DFT results

missing O atom near the interface of amorphous Al2O3 with amorphous InGaZn4O7, d = 0.2 Å from interface 2 into a-InGaZn4O7, first shell 1 Al / 1 In / 1 Zn | HSE (remark: one site in one model) | total spin moment in charge state 0: 0.00 μB | shortest interatomic distance across the vacant site, Zn-In, for charge state q = 0: 2.60 angstrom
Ru in P63/mmc, Ga on Ru's site at the I1 stacking fault on (0001) | RPBE on r²SCAN geometries (remark: not checked against measurements; the reference site may not be converged) | ΔE_seg (site adjacent to the fault plane, nearest position, negative = segregation favored): -0.300 eV
one In atom on free-standing monolayer 1H-MoS2 with a 21.8° tilt boundary of pentagons and heptagons, with Mo-Mo bonds, at the transition state for passing through | r²SCAN+rVV10 | deformation energy, E_def, of the 2D sheet: 2.60 eV
PI2⁺ formation from gaseous POI2⁺ by neutral loss of O | ωB97M-V//ωB97X-D3(BJ) (remark: not checked against measurements) | dissociation energy D_0: 4.75 eV
Si3Ge in the P-4m2 structure with 3.12% substitution of Ge by B (3.8×10²⁰ cm⁻³), ordered alloy, periodic dopants in charge state q = 0, undoped lattice parameters from r2SCAN, w/o SOC | r²SCAN (remark: not checked against measurements) | E_VBM − EF of the pure host at equal hole concentration with a homogeneous compensating background charge: 0.187 eV
hafnon (hafnium(IV) silicate), B-on-Si substitution, charge +1, spin 1, about C2v symmetry, nucleus: O with 1 Si at 1.63 Å and 2 Hf at 2.07 to 2.39 Å, 2.82 Å from the atom with the most spin, mean of 2 alike | DD-PBE0 on HSE06 geometries (remark: a lower, rearranged state exists; the sign means little, as η is near 1) | electric quadrupole interaction constant eQV_zz/h of O-17: 2.80 MHz
gaseous GeCl4(py), name: tetrachloro(pyridine)germanium | binary-encounter-Bethe (BEB) theory on Hartree-Fock orbitals with an ωB97M-V threshold (remark: not checked against measurements) | total electron ionization cross section at 100 eV: 25.3 Å² | total electron ionization cross section at 200 eV: 19.9 Å² | total electron ionization cross section at 500 eV: 11.6 Å² | total electron ionization cross section at 1000 eV: 6.99 Å²
gaseous IrH(CO)4 | PBE0-D3(BJ) | dipole moment μ: 0.58 D | energy of the highest occupied molecular orbital (HOMO): -7.63 eV | calculated frontier orbital energy gap: 6.43 eV | ZPE: 108.6 kJ mol⁻¹ | S°(298 K): 412 J/(mol K)
titanium disilicide in Fddd, F bound to the Ti vacancy, F coordination: 1 Si + 1 Ti, incl. E_f of the Ti vacancy, μ_F from F2(g), μ_Ti from elemental Ti | PBEsol on rescaled r²SCAN geometries (remark: not checked against measurements) | E_sol (no ZPE): 2.35 eV | heat of solution with the ZPE correction calculated in r2SCAN: 2.37 eV
Ca-doped polar orthorhombic HfO2 (Pca2₁) with Ca on 3.12% of cation sites and charge-compensating vacancies on 1.56% of O sites, stress-free, one Hf31CaO63 SQS, monodomain, 1 = long axis, 3 = polarization direction with fluorite as the nonpolar reference | r²SCAN+rVV10 (remark: not checked against measurements) | elastic tensor component C11: 395 GPa | elastic tensor component C22: 400 GPa | elastic tensor component C33: 397 GPa | elastic tensor component C23: 131 GPa | elastic tensor component C13: 120 GPa | elastic tensor component C12: 154 GPa
O vacancy near the interface of amorphous SiO2 on single-layer MoS2, site with bonds to 2 Si in the amorphous SiO2 layer, 1.8 Å from interface 1, EF at the top of the monolayer MoS2 valence band, with respect to O2 molecules | HSE06+D3(BJ) (remark: one site in one model; not converged with the cell's size; not checked against measurements) | E^f (q = +1): 6.12 eV
gaseous SiH2(nBu)⁺, singlet, cation of: butyldihydridosilicon | ωB97X-D3(BJ) | net atomic charge of silicon in the Hirshfeld scheme: 0.57 e | partial charge (Hirshfeld) per terminal H on the central Si: -0.02 e | Hirshfeld charge on the butyl ligand: 0.46 e
gaseous CoCl(tmeda), name: chloro(tetramethylethylenediamine)cobalt | ωB97M-V//ωB97X-D3(BJ) (remark: an electronic state is unsure) | Co 3d component of the MO emptied upon vertical ionization: 93 % | root-mean-square orbital radius r_rms of the electron removed by vertical ionization: 0.9 angstrom
amorphous mixed oxide of indium, gallium and zinc in the atomic proportions 4:2:3, O atom (bonded to 2 In and 2 Zn at 1.94 to 2.21 Å), non-defective cell, melt-quench realization 5 | r²SCAN with semicore states (remark: such values missed their lab check; a learned potential made the glass) | electric quadrupole coupling constant C_Q of the O-17 nucleus: -2.58 MHz
titanium in P6_3/mmc, Al randomly substituted for Ti, 3.1 defects per 100 lattice sites, static lattice, directionally averaged | LDA + Kubo-Greenwood on PBEsol geometries (remark: not checked against measurements; the extrapolation to zero broadening is over 20% unsure) | ρ0: 55.6 micro-ohm cm | specific residual resistivity of the defects ρ0/c: 18 μΩ cm per % of sites
amorphous InGaZnO4, In atom (bonded to 6 O at 2.15 to 2.24 Å), non-defective cell, melt-quench realization 7 | r²SCAN with semicore states (remark: such values missed their lab check, which had only other elements; a learned potential made the glass) | ¹¹⁵In quadrupolar coupling constant C_Q: 87 MHz
the reaction Mo(NH2)(CO)* → Mo(NH)(CO)* + H* on Mo/N-terminated β-Mo2N(001) | r²SCAN+rVV10//rev-vdW-DF2 (remark: the same calculation in rev-vdW-DF2 missed its lab check) | Ea from the adsorbed reactant: 1.33 eV
the gas-phase reaction La(acac)3 → La(acac)2 + acac, acac: acetylacetonato | a collision-limit estimate on PBE0-D3(BJ) (remark: not checked against measurements) | log10 of an upper bound on the high-pressure rate constant in s⁻¹ at 200 °C: -31.1 | log10 of an upper bound on the high-pressure rate constant in s⁻¹ at 300 °C: -22.0 | log10 of an upper bound on the high-pressure rate constant in s⁻¹ at 400 °C: -15.6
NH2NH on the (111) surface of rhodium precovered with 9.9 fluorine atoms per nm², lateral cell area: 1.01 nm² | rev-vdW-DF2 | net QTAIM charge on the adsorbate: 0.17 e | ΔΦ_ads: -0.89 eV | highest adsorbate normal-mode frequency (harmonic approximation): 3169 cm⁻¹
MoO2Cl2 on hydroxylated bixbyite In2O3(111) with 3.4 bridging OH per nm², molecular adsorption, coverage 0.56 nm⁻² | r²SCAN+rVV10 (remark: not checked against measurements; a bond of the surface opens) | adsorption energy (negative if bound): -2.81 eV
amorphous InGaO_x (In/Ga = 1/1), O atom (bonded to 3 Ga; 3.73 Å from the defect) at interstitial H (charge -1; as a hydroxyl; nearest metals Ga at 2.4 Å, Ga at 2.5 Å, In at 2.7 Å, In at 2.7 Å and Ga at 2.7 Å) | r²SCAN (remark: such values missed their lab check; a learned potential made the glass; metals trap two of the electrons, and in HSE06 such forms are almost never as stable as charge +1; includes a lasting rearrangement of the glass) | electric quadrupole coupling constant C_Q of the O-17 nucleus: 5.47 MHz | EFG asymmetry parameter η: 0.32
a vacancy of Se in free-standing monolayer WSe2 (2H) under 2% biaxial compression | HSE (remark: not checked against measurements) | ΔEf (q = 0, solid Se reference): 2.47 eV | energy of formation when neutral, tungsten-rich environment: 1.52 eV | energy of formation when neutral, selenium-rich environment: 2.47 eV
MeOH adsorbed on bare bixbyite Y2O3(111), molecular adsorption, coverage 0.52 nm⁻² | RPBE-D3//r²SCAN+rVV10 (remark: at best metastable, as a reacted form is lower in r2SCAN+rVV10) | adsorption energy (negative if bound): -0.90 eV
amorphous SiO2 with 4.1 OH per 100 Å² of surface, bis(ethylcyclopentadienyl)ruthenium adsorbed on a full inhibitor layer of bis(dimethylamino)dimethylsilane (bound by SiMe2(NMe2)2 + H* → SiC4H12N* + C2H7N; 2.1 per nm²), slab cell with a surface area of 1.45 nm² | r²SCAN+rVV10 (remark: one patch of a glass that a learned potential made; the slab has a lower form) | d_min(H_molecule–H_inhibitor): 2.22 angstrom | z(Ru, precursor) − z(top heavy atom, undisturbed layer): 1.3 angstrom | net Bader charge of the adsorbed molecule: 0.00 e
gaseous Hf(NMe2)3⁺, singlet, cation of: tris(dimethylamido)hafnium | ωB97X-D3(BJ) | net atomic charge of hafnium in the Hirshfeld scheme: 0.94 e | Hirshfeld charge per dimethylamido ligand: 0.02 e
otherwise H-passivated Si(001)-2×1 surface, reaction Si2H6(g) → SiH3* + SiH3* (dissociative adsorption; SiH3 goes to the Si atom and SiH3 to the Sn atom) at the two atoms of one dimer (bare Si and bare Sn), lateral cell area of 2.36 nm² | RPBE//r²SCAN+rVV10 (remark: not checked against measurements) | precursor-state adsorption energy before reaction (negative = bound): 0.16 eV | best-site reaction energy, separated reactants to product (best of the sites found): -1.33 eV
monoclinic (P21/c) ZrO2 with La on 12.5% of the cation sites and compensating vacancies on 3.12% of the O sites, clamped to the polar phase's (001) plane at 0% biaxial strain, in its own lowest orientation, one quasi-random Zr28La4O62 cell | GGA-PBEsol (remark: not checked against measurements) | average low-frequency dielectric constant at constant strain: 21.5 | static permittivity normal to the film at fixed strain, with its long axis along the film's normal and its twofold axis in the film's plane: 18.7 | average high-frequency dielectric constant ε∞: 5.20 | minimum principal value of the static relative permittivity tensor at fixed strain: 18.6 | intermediate principal clamped static permittivity ε^S: 22.2 | highest principal static k value at fixed strain: 23.6
Sc-substituted wurtzite GaN (41.7% cation-site substitution), (0001) epitaxial film, biaxial strain of +1%, alloy modelled by one Ga28Sc20N48 SQS, spatially uniform P reversal passing through hexagonal BN-like layers | LDA (remark: the same calculation in r2SCAN+rVV10 missed its lab check; real films switch at far lower fields) | intrinsic coercive field from max. dE/dP along the path, forward switching: 16.7 MV/cm | theoretical intrinsic coercivity from the steepest slope of the polarization-reversal path, backward: 16.8 MV/cm
ZrO2 (Pca2₁) doped with Ge at 6.25% of the cation sublattice, biaxially strained (-1%) (111) film, single Zr30Ge2O64 SQS, coherent polarization reversal through the tetragonal structure | r²SCAN (remark: not checked against measurements) | ferroelectric switching barrier: 12.3 meV per formula unit | energy of the switched state relative to the initial state, with the dopant sites unchanged: 4.8 meV per formula unit | half of the polarisation reversal 2P_s along the c-axis: 42.4 μC/cm2
gaseous La(SH)2, name: bis(sulfanyl)lanthanum | ωB97M-V//ωB97X-D3(BJ) (remark: a ground state's spin is unsure) | anion relaxation energy (E_relaxed − E_neutral geometry): -0.21 eV
Hf(NH3)Cl2(a) → HfCl2(a) + NH3(a), HfN(100), Hf/N termination | optB88-vdW//rev-vdW-DF2 (remark: the same calculation in rev-vdW-DF2 missed its lab check; the program warned about an electronic state) | Ea from the adsorbed reactant: 0.82 eV
TiN(111), with a full layer of O in the places of the next N, and H on one O in three, carrying the product of O-H* + RuO4 → O* and (RuO4·H)*, reaction RuO3(OH)* + H2 → RuHO2(OH)2*, slab cell with a surface area of 0.93 nm² | rev-vdW-DF2//r²SCAN+rVV10 (remark: not checked against measurements; the reference surface relaxed to a lower form) | ETS − E(separated reactants): 0.16 eV | energy of the adsorbed products relative to the separated reactants: -1.11 eV